Computed values

Within r2SCAN + T-matrix and Boltzmann transport, erbium on the indium site in c-In2O3 (C2-symmetric In site, charge +2, no free-carrier scattering) (remark: this method missed its lab check on dopants that give free carriers; the defect's scattering is probably a little low) is found to have a threshold defect concentration (10% decrease in lattice thermal conductivity κ_lat, 300 K) of 4e+19 per cm³ and a threshold defect concentration (50% decrease in lattice thermal conductivity κ_lat, 300 K) of 7.4e+20 per cm³. Rh_Zn in zincite (zinc(II) oxide) (neutral, 3 unpaired electrons, averaged over directions) was studied in r2SCAN + T-matrix and Boltzmann transport (remark: this method missed its lab check; leaves out scattering by the defect's spin or reorientation), where its threshold defect concentration (10% decrease in lattice thermal conductivity κ_lat, 300 K) equals 1e+19 per cm³ and its threshold defect concentration (50% decrease in lattice thermal conductivity κ_lat, 300 K) equals 2.6e+20 per cm³. C on N's site in wurtzite AlN [P63mc] (charge +5, C relaxed off the site, like an interstitial beside a vacancy, no free-carrier scattering, averaged over directions) was studied in HSE06 (partly with r2SCAN force constants) + T-matrix and Boltzmann transport (remark: the same calculation in r2SCAN missed its lab check on dopants that give free carriers; the defect's scattering is probably a little low; the force constants are rough), where its threshold defect concentration (10% decrease in lattice thermal conductivity κ_lat, 300 K) equals 2e+18 per cm³ and its threshold defect concentration (50% decrease in lattice thermal conductivity κ_lat, 300 K) equals 2.7e+19 per cm³. Within PBEsol (partly with r2SCAN force constants) + T-matrix and Boltzmann transport, Mgᵢ in argutite (germanium oxide) (charge +2, no free-carrier scattering, averaged over directions) (remark: the same calculation in r2SCAN missed its lab check on dopants that give free carriers; the defect's scattering is probably a little low) is found to have a threshold defect concentration (10% decrease in lattice thermal conductivity κ_lat, 300 K) of 1.6e+19 per cm³ and a threshold defect concentration (50% decrease in lattice thermal conductivity κ_lat, 300 K) of 2.4e+20 per cm³. H_P in c-boron phosphide (charge -1, 1 unpaired electron, H relaxed off the site, no free-carrier scattering) was studied in PBEsol (partly with r2SCAN force constants) + T-matrix and Boltzmann transport (remark: the same calculation in r2SCAN missed its lab check on dopants that give free carriers; leaves out scattering by the defect's spin or reorientation; from a small supercell, whose images affect the defect strongly), where its threshold defect concentration (10% decrease in lattice thermal conductivity κ_lat, 300 K) equals 1.1e+18 per cm³ and its threshold defect concentration (50% decrease in lattice thermal conductivity κ_lat, 300 K) equals 1.9e+19 per cm³. W_Si in silicon-I (charge -1, 1 unpaired electron, no free-carrier scattering) was studied in r2SCAN + T-matrix and Boltzmann transport (remark: this method missed its lab check on dopants that give free carriers; leaves out scattering by the defect's spin or reorientation; sensitive to a small gap between the defect's levels), where its threshold defect concentration (10% decrease in lattice thermal conductivity κ_lat, 300 K) equals 1.6e+18 per cm³ and its threshold defect concentration (50% decrease in lattice thermal conductivity κ_lat, 300 K) equals 3.6e+19 per cm³. Within HSE06 (partly with r2SCAN force constants) + T-matrix and Boltzmann transport, C_N in wurtzite indium(III) nitride [P6₃mc, #186] (neutral, 1 unpaired electron, averaged over directions) (remark: the same calculation in r2SCAN missed its lab check; leaves out scattering by the defect's spin or reorientation; rough, as its electronic state depends on the k-points) is found to have a threshold defect concentration (10% decrease in lattice thermal conductivity κ_lat, 300 K) of 3.4e+18 per cm³ and a threshold defect concentration (50% decrease in lattice thermal conductivity κ_lat, 300 K) of 5e+19 per cm³. Br on O's site in β-Ga2O3 [C2/m] (threefold (two octahedral Ga neighbors) O site, charge +1, no free-carrier scattering, averaged over directions) was studied in r2SCAN + T-matrix and Boltzmann transport (remark: this method missed its lab check on dopants that give free carriers; the defect's scattering is probably a little low), where its threshold defect concentration (10% decrease in lattice thermal conductivity κ_lat, 300 K) equals 4.2e+19 per cm³ and its threshold defect concentration (50% decrease in lattice thermal conductivity κ_lat, 300 K) equals 7.7e+20 per cm³. Within r2SCAN + T-matrix and Boltzmann transport, Pt_Ga in indium gallium zinc oxide [R3m, #160] (ordered model, charge -1, Pt relaxed off the site, no free-carrier scattering, averaged over directions) (remark: this method missed its lab check on dopants that give free carriers; the defect's scattering is probably a little low; the real, disordered material conducts heat much less well) is found to have a threshold defect concentration (10% decrease in lattice thermal conductivity κ_lat, 300 K) of 1.8e+19 per cm³ and a threshold defect concentration (50% decrease in lattice thermal conductivity κ_lat, 300 K) of 3.6e+20 per cm³. Ni_Ge in diamond-cubic germanium (neutral) was studied in PBEsol (partly with r2SCAN force constants) + T-matrix and Boltzmann transport (remark: the same calculation in r2SCAN missed its lab check; rough, as its electronic state depends on the k-points; the host's gap nearly or wholly closes in this functional; rough, as an atom is too loosely held to be harmonic; the force constants are rough), where its threshold defect concentration (10% decrease in lattice thermal conductivity κ_lat, 300 K) equals 8.2e+17 per cm³ and its threshold defect concentration (50% decrease in lattice thermal conductivity κ_lat, 300 K) equals 3.4e+19 per cm³. Within r2SCAN + T-matrix and Boltzmann transport, Re_Si in 4H-silicon carbide (4H polytype, hexagonal (h) Si site, charge +1, 2 unpaired electrons, no free-carrier scattering, averaged over directions) (remark: this method missed its lab check on dopants that give free carriers; the defect's scattering is probably a little low; leaves out scattering by the defect's spin or reorientation) is found to have a threshold defect concentration (10% decrease in lattice thermal conductivity κ_lat, 300 K) of 9.1e+17 per cm³ and a threshold defect concentration (50% decrease in lattice thermal conductivity κ_lat, 300 K) of 3.1e+19 per cm³. Within r2SCAN + T-matrix and Boltzmann transport, Co_C in cubic diamond (carbon) (charge -2, 3 unpaired electrons, no free-carrier scattering) (remark: this method missed its lab check on dopants that give free carriers; leaves out scattering by the defect's spin or reorientation) is found to have a threshold defect concentration (10% decrease in lattice thermal conductivity κ_lat, 300 K) of 1.4e+18 per cm³ and a threshold defect concentration (50% decrease in lattice thermal conductivity κ_lat, 300 K) of 2.1e+19 per cm³. Ni on Hf's site in monoclinic HfO2 [P21/c] (charge -2, 2 unpaired electrons, no free-carrier scattering, averaged over directions) was studied in r2SCAN + T-matrix and Boltzmann transport (remark: this method missed its lab check on dopants that give free carriers; the defect's scattering is probably a little low; leaves out scattering by the defect's spin or reorientation; the host's anharmonic force constants fit less well than usual), where its threshold defect concentration (10% decrease in lattice thermal conductivity κ_lat, 300 K) equals 6.2e+19 per cm³ and its threshold defect concentration (50% decrease in lattice thermal conductivity κ_lat, 300 K) equals 9.3e+20 per cm³. Within r2SCAN + T-matrix and Boltzmann transport, Cu_Ga in gallium antimonide-I (charge -2, no free-carrier scattering) (remark: this method missed its lab check on dopants that give free carriers; the defect's scattering is probably a little low) is found to have a threshold defect concentration (10% decrease in lattice thermal conductivity κ_lat, 300 K) of 5.1e+19 per cm³ and a threshold defect concentration (50% decrease in lattice thermal conductivity κ_lat, 300 K) of 7.8e+20 per cm³.